First-principles data

Crystal, Method, Density of electronic states g(E) within roughly 0.4 eV on either side of the Fermi level [states/eV per atom]
B2 NiAl, GGA-PBEsol, 0.417